Computed values

Crystal  Space group  Method  Remark  net magnetic moment μ [μB/atom]
Al3Sm2Ge4  No. 64  r²SCAN  4f moments left out  0.00
Ga4CdBaO8  No. 44  r2SCANh  -  0.00